When an iron-for-silicon substitution (site 2 of 2) in ordered Hf0.5Zr0.5SiO4 (I-4m2) (1 of 6 replaced) is calculated with WC (remark: doubtful), the net spin moment of the cell is 4 μB and the largest spin moment on one atom is 2.995 μB.
We ran GGA-PBEsol on a gallium-for-carbon substitution in CSiO4 (I41md) (x_Ga = 25%) and found that its net spin moment of the cell is 1 μB and its largest spin moment on one atom is 0.270 μB.